| formula | space group | case | theory | energy of substitution [eV] |
|---|---|---|---|---|
| RhIr₃Ca₂P₄ | C222 | tellurium on the phosphorus site (site 1 of 3), 1-in-12 replacement | r2SCAN meta-GGA | 2.71 |
| Ru3PtAl4 | Pmmm | Ge substituting for Al (next to 6 Al, 2 Pt and 6 Ru), 1 in 16 | HSE06 hybrid DFT | 0.61 |